Computed values

MnWN$_2$ (P6$_3$/mmc, no. 194) by LDA → formation energy -0.67 eV/atom